Calculated properties

CaReO₃ (Imm2, no. 44) was studied in r2SCAN shifted to the HSE06 gap, where its refractive index at 589 nm (along a) equals 2.97, its refractive index at 589 nm (along b) equals 2.16 and its refractive index at 589 nm (along c) equals 2.08. Within r2SCAN shifted to the HSE06 gap, K₂ScCrS₄ (P2/m, no. 10) is found to have a refractive index at 589 nm (perpendicular to the ab plane) of 2.38, a refractive index at 589 nm (along a) of 2.67 and a refractive index at 589 nm (along b) of 2.69. Within DFT (r2SCAN), V₃N₂ (R3̄c, no. 167) is found to have an absorption of a small sphere in water (400 to 700 nm) of 14 μm²/μm³ and an absorption of a small sphere in water (700 to 1350 nm) of 4.2 μm²/μm³. NaFe₂I₈ (C2/m, no. 12) was studied in r2SCAN+U+rVV10, where its sizes of spin moments (with spin-orbit coupling, Fe) equals 3.78 μB. Within DFT (r2SCAN), Ag₃Au₇Sn₂ (P2/m, no. 10) is found to have a formation energy of 0.0 eV per atom. Within hybrid DFT (HSE06), K₂Am₂Ti₃O₁₀ (Fmm2, no. 42) is found to have a calculated band gap of 2.6 eV. Within r2SCAN+rVV10, RbKGeSe₃ (P1̄, no. 2) is found to have a nearest neighbours (Ge–Se) of 2.30 Å, a nearest neighbours (K–Se) of 3.26 Å and a nearest neighbours (Rb–Se) of 3.43 Å. HfTi₂Ir₃ (P4/mmm, no. 123) was studied in DFT (r2SCAN), where its mean Bader basin volume (Hf) equals 12.8 Å³, its mean Bader basin volume (Ti) equals 8.7 Å³ and its mean Bader basin volume (Ir) equals 21.1 Å³. Within DFT (r2SCAN), MnNi₅ (Cm, no. 8) is found to have a states at the Fermi level of 0.94 per eV per atom. TbMo₂SbO₉ (C2/c, no. 15) was studied in r2SCAN shifted to the HSE06 gap, where its refractive index at 589 nm (at 60° from c) equals 2.08, its refractive index at 589 nm (along b) equals 2.09 and its refractive index at 589 nm (at 26° from a) equals 2.12. TiSnO₄ (Cmmm, no. 65) was studied in r2SCAN shifted to the HSE06 gap, where its refractive index at long wavelengths equals 2.16, its electronic permittivity equals 4.67, its refractive index at 589 nm equals 2.23, its birefringence at long wavelengths equals 0.192, its birefringence at 589 nm equals 0.209 and its Abbe number equals 23. CaMgAgAu (F4̄3m, no. 216) was studied in DFT (r2SCAN), where its permittivity at 633 nm (ε1) equals -17 and its permittivity at 633 nm (ε2) equals 5.5. Li₃AsO₄·8H₂O (P1, no. 1) was studied in r2SCAN+rVV10, where its formation energy equals -1.3 eV per atom. Ca₃Zn₉Ga₂ (Immm, no. 71) was studied in DFT (r2SCAN), where its colour CIELAB (L*) equals 86, its colour CIELAB (a*) equals -1, its colour CIELAB (b*) equals 0.00 and its colour CIELAB (C*) equals 1. Within DFT (r2SCAN), BaAlSi₄O₃N₅ (Cmc2₁, no. 36) is found to have a mean Bader basin volume (Ba) of 26.3 Å³, a mean Bader basin volume (Al) of 3.6 Å³, a mean Bader basin volume (Si) of 3.1 Å³, a mean Bader basin volume (O) of 16.2 Å³ and a mean Bader basin volume (N) of 17.6 Å³. Within DFT (r2SCAN), YAgAu6 (C2/m) is found to have a mean Bader basin volume (Y) of 13.4 Å³, a mean Bader basin volume (Ag) of 15.8 Å³ and a mean Bader basin volume (Au) of 20.0 Å³.